{"formula": "monoclinic AlGaO3", "xc": "PBE", "average distance from the Al site to its 6 nearest neighbors [Å]": 1.979}
{"formula": "AlK2LaTe4", "sg": "C2/m", "xc": "PBEsol", "average distance from the Al site to its 6 nearest neighbors [Å]": 2.885}
{"formula": "AlCuO8W2", "sg": "P2", "xc": "PBEsol", "average distance from the Al site to its 6 nearest neighbors [Å]": 1.925}